DFT results

[transition-state theory with Eckart tunneling on r²SCAN-D4//ωB97X-D3(BJ)] gas-phase reaction Hf(CH3)2Cp2 + SiH3NHSiH3 → Hf(N(SiH3)2)(CH3)Cp2 + CH4, second reactant: a molecular model of an imide bridge; surface modeled: silicon nitride (remark: not checked against measurements): log₁₀[k_∞(100 °C)/(cm³ molec⁻¹ s⁻¹)] = -24.8, log₁₀[k_∞(200 °C)/(cm³ molec⁻¹ s⁻¹)] = -23.3, log₁₀[k_∞(300 °C)/(cm³ molec⁻¹ s⁻¹)] = -22.3, log₁₀[k_∞(400 °C)/(cm³ molec⁻¹ s⁻¹)] = -21.5
[optB88-vdW//rev-vdW-DF2] elementary step IrCl(CO)2* → IrCl(CO)* + CO* on Ir(111) in the presence of 3.9 preadsorbed CO per nm², surface cell area 1.03 nm² (remark: the same calculation in rev-vdW-DF2 missed its lab check on clean surfaces' barriers; the barrier may be too high, as the path starts above the reactants' lowest state): transition-state energy relative to the adsorbed reactant = 0.48 eV, activation barrier for the back reaction starting from separately adsorbed products = 0.57 eV, difference in gas-referenced transition-state energy between the covered and clean surfaces (covered − clean) = 0.31 eV
[rev-vdW-DF2] SiH2OC(CH3)(CHC(CH3)(O))(a) → SiHOC(CH3)(CHC(CH3)(O))(a) + H(a) on CoSi2 (110) with Co/Si termination (remark: this method missed its lab check): transition-state energy relative to the adsorbed reactant = 0.14 eV
[r2SCAN meta-GGA] amorphous In-Ga-O with In:Ga = 1:1, O atom (bonded to 3 In and 1 Ga; 3.48 Å from the defect) at interstitial H (charge +1; as a hydroxyl; nearest metals Ga at 2.5 Å, Ga at 2.7 Å, In at 2.7 Å, In at 2.7 Å and Ga at 2.8 Å) (remark: such values missed their lab check; a learned potential made the glass; the sign means little, as η is near 1): C_Q (e²qQ/h) of ¹⁷O = -3.03 MHz, EFG tensor asymmetry = 0.93
[transition-state theory on ωB97M-V//r²SCAN+rVV10] non-crystalline SiO2 with 4.1 surface OH groups per square nanometer, reaction [CO2]H* + RuO4 → [CO2]ORuO2(OH)* at a full inhibitor layer of HCOOH (bound by HCOOH + OH* → CHO2* + H2O; 4.1 per nm²), A = 1.45 nm², P = 10 Pa (remark: not checked against measurements; an unconfirmed saddle; one patch of a glass that a learned potential made; the slab has a lower form; with estimated vibrations): base-10 logarithm of the per-site net rate in s⁻¹ at 150 °C, assuming no competing reactions = -5.7, base-10 logarithm of the per-site net rate in s⁻¹ at 250 °C, assuming no competing reactions = -4.6, base-10 logarithm of the per-site net rate in s⁻¹ at 350 °C, assuming no competing reactions = -3.9
[r²SCAN on r²SCAN+rVV10 geometries] Hf2Si2O5N2 glass, reaction Hf-N + NH3 → Hf-NH2 + H-N of one molecule with one Hf-N bond, at one 2.01 Å bond picked for a low transition state and for a low product, with the attacked Hf bonded to 4 O and 2 N, and the leaving N to 2 Si and 1 Hf at angles of 121° and 138° to the bond (remark: barely checked against measurements; a learned potential made the glass; other bonds change too; probably about 0.2 eV too low, to judge by coupled cluster on molecules; the search is unsure in glasses with a metal; includes the molecule's move from another atom, where it may react more easily; the attacked bond doesn't fully break; a higher saddle may lie on the way): barrier height from the molecule's lowest-energy configuration adjacent to the bond = 1.17 eV
[optB88-vdW//r²SCAN+rVV10] pristine Mo(110), full inhibitor layer of butylphosphonic acid (bound by BuPO3H2 → PC4H10O3* + ½ H2), 1.54 nm² periodic slab, molecular surface concentration 5.9 nm⁻² (remark: r2SCAN+rVV10 missed its lab check on layers' densities and losses; its electronic state is in doubt): total reaction energy of the layer divided by its number of molecules = -2.77 eV, ΔE_rxn for re-adsorbing the most weakly bound molecule = -1.37 eV
[LC-ωPBE-D3(BJ)/SMD//B3LYP-D4] the aqueous cleavage of the Si-N bond of Si(OH)3-NH2 (a cluster model of silicon nitride) by water, 3 further explicit waters, in pure water, an alternative to the lowest path found, associative path (remark: this method missed its lab check; ωB97M-V's Si-N barriers are far below those from measured etch rates): free energy of activation ΔG_act (25 °C, max. rise from reactants or any prior minimum) = 55.8 kJ/mol
[PBE0-D3(BJ)] gas-phase reaction SbH2I → SbH + HI (remark: not checked against measurements): enthalpy change of the reaction at 298 K = 179.2 kJ/mol, entropy of reaction at 298 K and 1 bar = 120 J/(mol K)
[optB88-vdW//rev-vdW-DF2] reaction Ni(EtCp)* → Ni* + (EtCp)* on Al/Ni-terminated NiAl(110) (remark: the same calculation in rev-vdW-DF2 missed its lab check): transition-state energy relative to the adsorbed reactant = 1.79 eV
[transition-state theory on optB88-vdW//r²SCAN+rVV10] pristine Pt(111), reaction HfCp2Me2 → C12H15Hf* + H* (by C-H scission; HfCp2Me2 = bis(cyclopentadienyl)dimethylhafnium), A = 1.07 nm², P = 10 Pa (remark: r2SCAN+rVV10 missed its lab check on sticking probabilities; a lower, reacted state exists; its electronic state is in doubt; with estimated vibrations): base-10 logarithm of the per-site net rate in s⁻¹ at 150 °C, assuming no competing reactions = 4.1, base-10 logarithm of the per-site net rate in s⁻¹ at 250 °C, assuming no competing reactions = 4.1, base-10 logarithm of the per-site net rate in s⁻¹ at 350 °C, assuming no competing reactions = 4.1, base-10 logarithm of the per-site net rate in s⁻¹ at 450 °C, assuming no competing reactions = 4.0
[transition-state theory on rev-vdW-DF2//r²SCAN+rVV10] hydroxylated m-ZrO2(-111) with 4.5 bridging OH/nm², reaction [C2H5O]* + Hf(NMe2)4 → NMe2* + [C2H5O]Hf(NMe2)3 (Hf(NMe2)4 = tetrakis(dimethylamido)hafnium) at a full inhibitor layer of ethanol (bound by EtOH + OH* → C2H5O* + H2O; 4.5 per nm²), A = 1.33 nm², P = 10 Pa (remark: not checked against measurements; from a constrained structure, not a true saddle; other bonds change too; with estimated vibrations): base-10 logarithm of the per-site net rate in s⁻¹ at 150 °C, assuming no competing reactions = -22.9, base-10 logarithm of the per-site net rate in s⁻¹ at 250 °C, assuming no competing reactions = -20.1, base-10 logarithm of the per-site net rate in s⁻¹ at 350 °C, assuming no competing reactions = -18.2